Computed values

Compound & Symmetry & System & Functional & Shortest B-Co interatomic distance [Å] & Distance from B to the nearest ideal Co lattice site [Å] & B jump distance [Å] \\
\hline
Co & P6$_3$/mmc, hexagonal & migration of the B interstitial, ferromagnetic, at the highest saddle for diffusion within the (001) plane, B next to 6 Co & RPBE & 1.79 & 1.25 & 2.52 \\